rev-vdW-DF2 gives Mo(CO)6(ads) → Mo(CO)5(ads) + CO(ads) on Mo/Si-terminated t-MoSi2(110) (remark: DFT didn't follow the whole path; the saddle is mainly another motion than the bond's breaking) a TS Mo···C distance (bond cleavage) of 2.08 Å, a magnitude of the TS imaginary frequency with the slab atoms held fixed of 109 cm-1, a net Bader charge of the adsorbate at the transition state of -1.10 e and a ZPVE correction to the forward barrier height of -0.01 eV.